When V2Zn3HgGa2 [Fmmm] is calculated with PBEsol, the density of states within about 0.4 eV of the Fermi energy is 0.524 states/eV per atom, the polycrystalline shear modulus in the Voigt-Reuss-Hill approximation is 71.90 GPa, the Hill-averaged Young's modulus is 182.6 GPa, the ω_max(Γ) of the simulation cell is 284.8 cm-1, the E_mix (ref. VZn2Ga and VHg2Ga, both P4/mmm) is 31.43 meV atom⁻¹ and the VRH Poisson's ratio is 0.270. We ran r2SCAN on AlGa6La [P4/mmm, no. 123] and found that its density of states within about 0.4 eV of the Fermi energy is 0.319 states/eV per atom. We ran r2SCAN on BaGe2Ni [P21/m, no. 11] and found that its density of states within about 0.4 eV of the Fermi energy is 0.575 states/eV per atom. When Ag substituting for Pd (next to 2 Co, 5 Ni and 5 Pd) in Co2Pd3Ni3 [Cm] (1 in 9) is calculated with HSE06, the density of states within about 0.4 eV of the Fermi energy is 0.280 states/eV per atom, the DOS spin polarization near EF is -25.01 %, the net spin magnetisation per cell is 23.99 Bohr magnetons and the max. atomic spin moment ms is 2.313 Bohr magnetons.